DFT results

crystal & symmetry & system & theory & remark & result & experiment \\
\hline
CdZnS₂ (cadmium zinc sulfide) & Pmc2₁ & (110) facet, 10.2 Å thick film & HSE06 & - & calculated electronic band gap 2.8 eV & - \\
Co-Ni compound Co₂Ni₃ & C2/m & - & r2SCAN & - & magnetic moment 1.2 μB/atom & - \\
Ag₃Au₃Sn₄Sb₄ (silver gold tin antimonide) & P1̄ & - & r2SCAN & - & density of states N(E) averaged over approximately EF ± 0.4 eV 0.397 states/eV per atom & - \\
Nb5Cr4Al & P4/mmm & (101) surface, 12.2 Å film & PBEsol & - & γ_surf 2.8 J m⁻² & - \\
Hg₃Zn₂Te₅ (mercury zinc telluride) & Imm2 & - & PBEsol & - & mean atomic volume 32 Å^3/atom & - \\
MnNiF6 & R-3 & (11-20) surface, 12.4 Å film & r²SCAN+rVV10 & - & magnetic moment 0.6 μB/atom & - \\
InGa₅Sb₆ (indium gallium antimonide) & P4̄m2 & Al incorporated on the Ga sublattice (site 3 of 3), site fraction 1/10 & PBEsol & - & substitution energy 0.0 eV & - \\
Y2Sc3 & I4/mmm & - & PBEsol & - & bulk modulus B0 48 GPa & - \\
B1 magnesium oxide & - & - & HSE06 & - & calculated electronic band gap 6.6 eV & band gap 7.8 eV (rock-salt, approximate) \\
Nb-Au-Al compound NbAuAl₂ & P4/mmm & neutral vacancy on the Al sublattice, 32-atom supercell, elemental reference states & r²SCAN+SOC & - & formation energy 2.2 eV & - \\
PdPtNi2Si2 & P21/m & - & PBEsol & - & E_form -0.7 eV per atom & - \\
Co₃NiO₈ (cobalt nickel oxide) & R3̄m & ultrathin sheet, layer number N = 1 & LDA & doubtful: it includes the strain energy of another functional's geometry & E_form -1.1 eV per atom & - \\
Ir-Co compound IrCo & - & film, in (010) orientation,, film thickness ca. 8 Å, {0001} surface in the underlying hexagonal setting & WC & - & density of states N(E) averaged over approximately EF ± 0.2 eV 1.407 states/eV per atom; spin polarization near EF -11.90 %; maximum site-projected spin moment 1.415 Bohr magnetons & - \\
InKSbH & R3m & - & HSE06 & - & a 4.568 angstrom; lattice parameter c 19.55 angstrom; theoretical density 3.900 g/cm³; ⟨dNN⟩ 2.332 angstrom; shortest interatomic contact 1.825 angstrom & - \\
Ag-Al compound AgAl & P3m1 & Au incorporated on the Ag sublattice (site 3 of 3), dopant: Au, 16.7% & MGGAC & - & density of states N(E) averaged over approximately EF ± 0.4 eV 0.305 states/eV per atom & - \\
MoTaCN & P3̄m1 & - & PBEsol & - & 589 nm reflectivity 55.32 %; RI at 589 nm 3.603; absorption index k at 589 nm 3.327; RI at 193 nm 2.203; absorption index k at 193 nm 1.969 & - \\
PbZnTe₂ (lead zinc telluride) & - & neutral vacancy on the Pb sublattice in a sheet, 36 atoms per supercell & r2SCAN & - & IP 5.7 eV & - \\
Ba₂AuP (barium gold phosphide) & I4/mmm & - & PET-OMat-S+D3(BJ) (machine-learned potential) & - & bulk modulus B0 40 GPa & - \\
BiCu₂LaO₂Te₂ & P4mm & neutral Te on the Cu site, 32-atom supercell, elemental reference states & r2SCAN & - & formation energy 2.1 eV & - \\
Y-Ni-Au compound YNiAu & P2₁/c & In incorporated on the Au sublattice, site fraction 1/8 & r2SCAN & - & a 6.116 angstrom; unit cell dimension b 5.318 angstrom; lattice parameter c 7.472 angstrom; average distance from the impurity site to the 3 nearest atoms 2.601 angstrom; volume change per atom 1.083 % & - \\
Mg-Sc-Ag compound Mg₂Sc₂Ag₃ & R3̄m & (0001) facet, 21.3 Å thick film & PBEsol & - & workfunction 3.7 eV & - \\
V-Zn-Ga compound VZnGa₂ & I4̄m2 & (100) facet, 9.1 Å thick film & MVS & - & density of states N(E) averaged over approximately EF ± 0.2 eV 0.562 states/eV per atom; spin polarization near EF -10.70 %; maximum site-projected spin moment 2.021 Bohr magnetons & - \\
Mg-Cu-In compound MgCu₂In & Fm3̄m & - & PET-OMat-S (machine-learned potential) & - & GH 32.17 GPa; Hill-averaged Young's modulus 85.60 GPa; elastic stiffness constant C11 99.65 GPa; elastic stiffness constant C12 76.40 GPa; elastic stiffness constant C44 61.71 GPa; ν (Hill average) 0.331 & - \\
Mg-Sc-Pt compound MgSc₅Pt₄ & P4/mmm & neutral vacancy on the Mg sublattice, 40 atoms per supercell & r2SCAN & - & density of states N(E) averaged over approximately EF ± 0.4 eV 0.643 states/eV per atom & - \\
Ag2SnSSe2 & Cmc21 & - & HSE06 & - & mean atomic volume 27 Å^3/atom & - \\
CuBa₂TeO₆ & C2/m & - & r2SCAN & - & a 10.27 angstrom; unit cell dimension b 5.729 angstrom; lattice parameter c 10.15 angstrom & - \\
V₃CrSe₈ (vanadium chromium selenide) & R3̄m & S incorporated on the Se sublattice (next to 1 Cr and 2 V), site fraction 1/16 & r²SCAN+rVV10 & doubtful: the cells may differ in a second way, such as a distortion that only some of them made, so their differences needn't come from the stated change & density of states N(E) averaged over approximately EF ± 0.4 eV 0.416 states/eV per atom; spin polarization near EF 66.39 %; net spin magnetization integrated over the cell 10.81 Bohr magnetons; maximum site-projected spin moment 2.748 Bohr magnetons & - \\
2H-zinc selenide & - & Ta incorporated on the Zn sublattice, dopant: Ta, 6.25% & HSE06 & - & calculated largest Eg near the Fermi energy 1.348 eV; calculated E_gap (HOMO-LUMO) 0.370 eV; net spin magnetization integrated over the cell 3 Bohr magnetons; maximum site-projected spin moment 1.577 Bohr magnetons & undoped ZnSe (wurtzite, P63mc): band gap 2.8 eV (300 K, direct) \\
La-Cu-Bi compound La₅Cu₂Bi & I4/mcm & Sb incorporated on the Bi sublattice, site fraction 1/4 & r²SCAN+rVV10 & - & substitution energy -0.5 eV & - \\
Hg₂Cd₃SeTe₄ (100) surface & Imm2 & 9.1 Å thick film & r²SCAN+D3(BJ) & - & electron affinity 4.1 eV & - \\
Hf₂CuGe (hafnium copper germanide) & P2₁/m & (110) facet, 9.0 Å thick film & HSE06 & - & calculated electronic band gap 0.0 eV & - \\
Ni₄Ca₂PAs₃ & P4̄m2 & Se incorporated on the P sublattice, site fraction 1/4 & PBEsol & - & density of states N(E) averaged over approximately EF ± 0.4 eV 0.563 states/eV per atom & - \\